{"formula": "MnV₄W", "sg": "I4̄m2", "xc": "SCAN", "remark": "doubtful: it includes the strain energy of another functional's geometry", "mixing energy relative to WV₂ and MnV₂ in the Fd3̄m structure [meV atom⁻¹]": 35.65}